DFT results

Task: estimate the ωB97M(2)//PBE0-D3(BJ) result for the gas-phase reaction Sn(NMe2)2 → SnH(NMe2) + MeN=CH2 (remark: not checked against measurements).
Answer: reaction enthalpy change, ΔH_rxn (298 K) 128.8 kJ mol⁻¹

Q: What does HSE06 ΔSCF on r²SCAN+rVV10 geometries give for an O atom (in C4H10AlO; bonded to C and Al, and to Al of the surface) of reacted AlMe2(OiPr) (split into C4H10AlO (on Al and O) and CH3 (on Al)) on clean α-Al2O3(0001) slab (adsorbate coverage of 0.73 per nm²) (remark: its lab check passed, but had no case like this; other products may be lower)?
A: The E_B(O 1s) (adsorbate-free surface E_vac = 0, calibrated to one experimental line) is 537.51 eV and the O 1s binding energy shift relative to the substrate peak is 2.28 eV.

Task: estimate the ωB97M-V/SMD//B3LYP-D4 result for the aqueous reaction H2O + SiH(OH)(SiH3)(OSiH3) → Si(OH)2(SiH3)(OSiH3) + H2 (undissociated molecules at 1 mol/L in pure water, no explicit solvent) (remark: checked against only a few measurements).
Answer: Gibbs free energy change for the reaction at 25 °C -92.2 kJ mol⁻¹ and reaction energy (electronic, no ZPE or thermal corrections) -78.6 kJ mol⁻¹

Task: estimate the BEEF-vdW on rev-vdW-DF2 geometries result for an ordered monolayer of the alcohol C18H38O (R-OH → RO* + H*, R = octadecyl, H* on a surface anion) on bare monoclinic HfO2(001) (2.53 molecules per nm², 2 per cell) (remark: this kind of calculation missed its lab check; such changes were mostly too negative).
Answer: coating-induced work function change Δφ from the vacuum level shift under flat-band conditions -1.09 eV

Task: estimate the DFT-HSE06 result for an O vacancy in amorphous In-Ga oxide (In:Ga = 1:2) (180-atom sample no. 4, Fermi level at the conduction band minimum, against ½O2) (remark: a learned potential made the glass; not checked against measurements; corrected for the glass's own relaxation).
Answer: min. E_f over sites (charge state +2) 2.45 eV

Task: estimate the transition-state theory on HSE06-D3(BJ)//r²SCAN+rVV10 result for MoCl5 adsorbed on a-SiO2 with a surface OH coverage of 4.1 per nm² (1.45 nm² supercell, gas pressure 10 Pa) (remark: not checked against measurements; one patch of a glass that a learned potential made; the slab has a lower form).
Answer: log10 θ_mol,eq (fractional, non-reactive) at 250 °C -3.5

Q: What does rev-vdW-DF2 with HSE06 band edges give for B on the Ga site (B_Ga) in β-Ga2O3 (C2/m) (4i lattice site bonded to 4 O, mean bond length 1.85 Å, formation energies referenced to the elements in their standard phases) (remark: not checked against measurements)?
A: The formation energy with the Fermi level at midgap is -0.48 eV and the ground-state defect charge for E_F − E_V = E_g/2 is 0.00 e.

Task: estimate the r²SCAN + transition-state theory with a kT/h prefactor result for an O vacancy near the interface between amorphous Al2O3 and bixbyite In2O3(001), Al2O3 on top (5.2 Å into the amorphous Al2O3 from interface 1, total charge +1, reaction: H in the O vacancy → the vacancy + H on a nearby anion) (remark: one path at one site in one model; may include a change elsewhere in the stack; not checked against measurements).
Answer: log10(k_forward [s⁻¹]), ZPE included, at 125 °C -18.3 and log10(k_forward [s⁻¹]), ZPE included, at 400 °C -5.3

Q: What does DFT-HSE06 give for interstitial Mo (Mo_i) in rutile O2Sn (P4_2/mnm) (remark: a lower state may be missing; less sure for a partly filled d or f shell; the host's gap may be too narrow; this method missed its lab check)?
A: The E(3+/2+) - E_VBM is 2.53 eV and the E_CBM - E(3+/2+) is 0.33 eV.

Q: What does DFT-r2SCAN give for C at the asymmetric 33.6° grain boundary (-2 -13 5)/(-3 -3 2) (Σ33) in bcc Mo (putative ground state, 1.43 solutes/nm²) (remark: not checked against measurements)?
A: The E_seg relative to the most stable site in bulk Mo, averaged per solute atom (negative if bound) is -2.39 eV.

Q: What does rev-vdW-DF2//r²SCAN+rVV10 give for the reaction Hf* + 4 CH3OH(g) → Hf vacancy holding 4 H + Hf(OCH3)4(g) at a top Hf atom (originally bonded to 6 O) on bare monoclinic HfO2(-111) (1.31 nm² cell) (remark: r2SCAN+rVV10 missed its lab check on which materials etch)?
A: The total reaction energy per atom removed is -0.66 eV.

Task: estimate the rev-vdW-DF2//r²SCAN+rVV10 result for an inhibitor layer of 3-hexyne (bound by hexyne + H* → C6H11*) on 2×1-reconstructed Si(100) with both atoms of each dimer terminated by one H apiece (A = 1.18 nm² per cell) (remark: r2SCAN+rVV10 missed its lab check on layers' densities and losses; this layer may not form).
Answer: reaction energy per newly adsorbed molecule as the surface density rises from 0 to 0.8 molecules/nm² -2.04 eV, reaction energy per newly adsorbed molecule as the surface density rises from 0.8 to 1.7 molecules/nm² -2.15 eV, reaction energy per newly adsorbed molecule as the surface density rises from 1.7 to 2.5 molecules/nm² -2.10 eV, reaction energy per newly adsorbed molecule as the surface density rises from 2.5 to 3.4 molecules/nm² -1.73 eV and reaction energy per newly adsorbed molecule as the surface density rises from 3.4 to 4.2 molecules/nm² -0.22 eV

Task: estimate the transition-state theory on ωB97M(2)//PBE0-D3(BJ) result for the gas-phase reaction Si(NEt2)4 + HF → SiF(NEt2)3 + HNEt2 (remark: not checked against measurements; the barrier from the reactants' complex may be much higher).
Answer: log10 of the pseudo-first-order rate constant in s⁻¹ at 100 Pa of co-reactant and 200 °C -2.7, log10 of the pseudo-first-order rate constant in s⁻¹ at 100 Pa of co-reactant and 300 °C -1.8 and log10 of the pseudo-first-order rate constant in s⁻¹ at 100 Pa of co-reactant and 400 °C -1.2

Q: What does HSE06 on r²SCAN geometries give for an In atom (bonded to 6 O; 2.60 Å from the defect) at an O vacancy holding one H (charge +1; as H on metal; the missing O was bonded to 4 In; nearest metals In at 2.0 Å, In at 2.3 Å, In at 2.6 Å, In at 2.6 Å and In at 3.5 Å) in amorphous indium gallium zinc oxide with an atomic ratio of In:Ga:Zn = 4:1:1 (remark: such values missed their lab check, which had only other elements; a learned potential made the glass)?
A: The quadrupole coupling constant C_Q of ¹¹⁵In is 294 MHz.

Task: estimate the optB88-vdW//rev-vdW-DF2 result for scission of surface-bound CF3CO into surface-bound CF3 and CO on Rh(111) predosed with I to 4.0 atoms/nm² (in-plane cell area 1.01 nm²) (remark: the same calculation in rev-vdW-DF2 missed its lab check on clean surfaces' barriers).
Answer: reaction barrier measured from the adsorbed reactant 1.48 eV, reverse barrier referenced to the products adsorbed separately 2.38 eV and transition-state energy relative to that on the clean surface, both referenced to the gas phase 0.17 eV

Q: What does scalar-relativistic CCSD(T) give for an isolated system of one neutral beryllium atom and one neutral argon atom (lowest electronic state found, head-on collision, vs. center-of-mass energy) (remark: not checked against measurements)?
A: The internuclear separation at closest approach for E = 1000 eV is 0.2717 angstrom and the internuclear separation at closest approach for E = 3000 eV is 0.1474 angstrom.

Task: estimate the rev-vdW-DF2 result for the elementary step CCO* + * → C2* + O* on Ru(0001).
Answer: transition-state C–O bond length for the bond being broken 1.78 angstrom, absolute value of the transition-state imaginary frequency, frozen slab 506 1/cm, net charge on the adsorbate at the saddle point (Bader partitioning) -1.38 e and ΔZPE‡ (forward) -0.09 eV

Task: estimate the DFT-r2SCAN result for the Σ5 (430)/(100)[001] asymmetric tilt grain boundary in bcc W.
Answer: min. W-W interatomic distance, d_min 2.50 angstrom

Task: estimate the r²SCAN+rVV10//rev-vdW-DF2 result for H atom transfer from adsorbed SiH2 to the Si-terminated (112) surface of tetragonal MoSi2, leaving SiH* (remark: the same calculation in rev-vdW-DF2 missed its lab check; the surface itself rearranges; no saddle, as the path falls straight to the products).
Answer: energy barrier of the proposed pathway from the adsorbed reactant 0.59 eV

Q: What does DFT-PBEsol give for polar orthorhombic (Pca2_1) Hf0.5Zr0.5O2, Y on 6.25% of cation sites, compensating O vacancies on 1.56% of O sites, uncompensated O vacancies on 1.56% of O sites (0 GPa, Hf15Zr15Y2O62 quasirandom supercell, single configuration) (remark: not checked against measurements)?
A: The ε_r^S (static, mean) is 24.5, the average high-frequency dielectric constant ε_∞ is 5.54, the ε_aa(0) at fixed strain, a being the long axis is 21.3, the static relative permittivity ε_r along the b axis at constant strain is 26.1 and the static dielectric constant along the polar c axis at fixed strain is 26.2.

Task: estimate the optB88-vdW//r²SCAN+rVV10 result for the reaction MoO2Cl* + H2 → MoHO2* + HCl on AlN(0001) with every outermost Al atom capped by NH2 or NH3 in a 3:1 ratio, after MoO2Cl2 reacts at N-H* to give N-MoO2Cl* and HCl (A = 1.00 nm² per cell) (remark: not checked against measurements; the polar slab has an unscreened field; the precursor's own reaction is doubtful; the reference surface relaxed to a lower form).
Answer: activation energy from the adsorbed state 1.63 eV, transition-state energy relative to the separated reactants 1.51 eV, reaction energy to the fully separated products, referenced to the separated reactants 1.81 eV and ΔE_rxn (separated reactants → separated products, surface annealed) 1.56 eV

Task: estimate the r²SCAN+rVV10 result for wurtzite Al0.75Sc0.25N with Y on 4.17% of the cation sites (stress-free, one quasi-random Al34Sc12Y2N48 cell, uniform polarization reversal through the layered hexagonal structure).
Answer: spontaneous polarization P_s (half the switched charge along c) 113.7 μC cm⁻², anion switching displacement relative to the cations (mean) 1.088 angstrom and average dynamical charge per anion along the switching path -3.00 e

Task: estimate the DFT-HSE06 result for N on the O site (N_O) in monoclinic GaInO4Zn (P2/m) (Ga and Zn ordered in rows, charge 0, spin 1/2, on the O site with 2 Ga and 2 Zn at a mean 2.03 Å, about Cs symmetry, nucleus: O with 1 Ga at 1.95 Å and 3 In at 2.20 to 2.22 Å, 2.83 Å from the atom with the most spin, mean of 2 alike).
Answer: oxygen-17 hyperfine interaction tensor eigenvalue closest to zero -2.40 MHz, intermediate-magnitude principal value of the ¹⁷O hyperfine tensor -2.56 MHz, largest-magnitude principal value of the ¹⁷O hyperfine tensor -14.8 MHz and core correction A_1c to the ¹⁷O Fermi-contact hyperfine coupling 3.14 MHz

Q: What does a collision-limit estimate on ωB97M(2)//PBE0-D3(BJ) give for the gas-phase reaction Sn(guan)2 → Sn(guan) + guan (guan: N,N'-diisopropyl-2-dimethylamidoguanidinato) (remark: not checked against measurements)?
A: The upper limit of log10 k∞ (k∞ in s⁻¹) at 200 °C is -11.6, the upper limit of log10 k∞ (k∞ in s⁻¹) at 300 °C is -5.7 and the upper limit of log10 k∞ (k∞ in s⁻¹) at 400 °C is -1.6.

Q: What does r²SCAN on HSE06 geometries give for C on the N site (C_N) in cubic BN (F-43m) (charge 0, spin 1/2, about C3v symmetry, nucleus: C with 4 B at 1.56 to 1.74 Å, part of the defect and with the most spin)?
A: The integrated spin magnetization in the atom's Voronoi volume is 0.338 electrons.

Task: estimate the r²SCAN molecular dynamics result for one impact of a neutral 56 eV Ar atom on (0001) surface of graphite (incident along the normal, aimed at a point 0.1 Å from the middle of the widest gap between the top atoms, on a line that passes 1.32 Å from C at the top and 1.36 Å from C at the top, slab at 0 K) (remark: not checked against measurements; one trajectory, not a mean).
Answer: final polar angle of the scattered Ar atom relative to the surface normal 25 deg and scattering angle θ of reflected argon (from the direction of incidence) 155 deg

Q: What does rev-vdW-DF2//r²SCAN+rVV10 give for the reaction O-H* + WF6 → O-WF5* + HF on TiN(111), with a full layer of O in the places of the next N, and H on one O in three (0.93 nm² cell) (remark: not checked against measurements)?
A: The reaction energy from the separated reactants to the adsorbed products is -0.23 eV, the reaction energy to the fully separated products, referenced to the separated reactants is 0.01 eV and the product desorption energy is 0.24 eV.

Task: estimate the B3LYP-D4/C-PCM result for the transition state in the aqueous cleavage of the Ge-H bond of GeH(GeH3)2-H (a cluster model of germanium) by HF with H3O⁺ (3 further explicit waters, etchant at 1 mol/L, its parts already together, direct path with no adduct; at this point: Ge-F forms, Ge-H breaks and 3 H transfers).
Answer: distance between the central Ge and the leaving H 1.789 angstrom, magnitude of the imaginary frequency ν‡ 734 1/cm, length of the partially formed Ge-F bond 2.263 angstrom and forming bond–leaving group bond angle 173 deg

Task: estimate the ωB97M(2)//PBE0-D3(BJ) result for the gas-phase reaction Ge(CF3)Cl3 → GeCl3 + CF3.
Answer: bond-breaking enthalpy at 298 K 291.5 kJ mol⁻¹

Q: What does PBEsol on r²SCAN geometries give for Sb on As's site at the coherent twin boundary on (111) in InAs (F-43m) (a rotation twin, charge 0) (remark: not checked against measurements)?
A: The E_seg at the site nearest the fault plane, negative for binding is -0.005 eV.

Task: estimate the optB86b-vdW on r²SCAN geometries result for W vacancy hopping in hexagonal CW (P-6m2) (self-diffusion, chemical potentials bounded by the elemental phases or spontaneous vacancy formation, competing compounds not considered) (remark: the same calculation in r2SCAN missed its lab check; diffusion in real samples may be far faster).
Answer: W-rich activation energy for diffusion via equilibrium vacancies 10.50 eV and C-rich activation energy for diffusion via equilibrium vacancies 10.01 eV

Task: estimate the DFT-HSE06 result for Si on the Zr site (Si_Zr) in monoclinic O2Zr (ground-state configuration in each charge state) (remark: not checked against measurements).
Answer: relaxation volume in charge state 0 2.2 Å³, biaxial strain coefficient of the formation energy, (001) plane, tensile strain positive, charge state q = 0 128 meV/% and strain derivative of the defect formation energy under uniaxial tension along [100], charge state 0 23 meV/%